Calculated properties

formula, case, functional, remark, change in the electron barrier on polarization switching (pointing away from the electrode minus toward it) [eV]
short-circuited W(110)/Hf0.5Zr0.5O2(001)/W(110) capacitor with a polar Pca2_1 film, "8 cation planes thick, ordered alloy, bcc W strained to fit the film, single domain, polarization counted from cubic fluorite, with Si in place of all the outermost cations at its top interface, at the bottom electrode", PBEsol on r2SCAN+rVV10 geometries, the same calculation in r2SCAN+rVV10 missed its lab check; an interface reacted; includes any change in the interface's bonding, -0.52